Computed values

When Nb15Sr24SbO64 (R3m) is calculated with DFT-HSE06, the computed E_gap with SO coupling is 5.53 eV.

When AuNiZr (I4mm) is calculated with DFT-r2SCAN, the elongation of the equilibrium crystal shape is 1.2, the ECS flatness is 1, the percentage of total facet area from the dominant form in the equilibrium morphology is 42 %, the weighted surface energy of the Wulff shape is 1.72 J m⁻², the E_form (5 nm NP) is -0.293 eV per atom and the Wulff shape sphericity Ψ is 0.92.